DFT results

Compound, Space group, Case, Method, Result
Sc2Te2Se, Cc, +1.5% shear strain between [010] and [001], hybrid DFT (HSE06), "calculated direct gap Eg,dir 1.342 eV; E_strained − E_unstrained 0.719 meV/atom; shear stress component 0.544 GPa"
MgIn2PbCl6, R3, -, hybrid DFT (HSE06), "calculated direct gap Eg,dir 4.247 eV; directional harmonic mean hole mass ⟨1/mh*⟩⁻¹ 2.715 mₑ; Voigt–Reuss–Hill shear modulus 5.87 GPa; E_Hill 16.09 GPa; elastic stiffness coefficient c11 35.67 GPa; elastic stiffness coefficient c12 25.50 GPa"